formula  case  method  remark  thermodynamically stable charge state over the entire 1L-MoS$_{2}$ band gap [e]
interstitial H near the interface of h-BN on monolayer MoS2  0.5 Å into the h-BN from interface 1, bonded to 1 N at charge +1, bonded to 1 S at charge -1  r2SCAN+rVV10  one site in one model; shallow levels aren't counted  1
hydrogen interstitial (H_i) in the vicinity of the monolayer MoS$_{2}$/a-HfO$_{2}$ interface  4.3 Å into the amorphous HfO2 from interface 1, bonded to 1 Hf + 1 O at charge +1, bonded to 2 Hf at charge -1  TASK  one site in one model; shallow levels aren't counted  1
O vacancy near the interface of amorphous SiO$_{2}$ on monolayer MoS$_{2}$  2.7 Å into the amorphous SiO2 from interface 1, at a site bonded to 2 Si  r2SCAN+rVV10  one site in one model; shallow levels aren't counted  0.00